Simulation summary

## Ni₂N₂O₇ in C2/m
PBE+U results
net magnetic moment: 0.00 μB per atom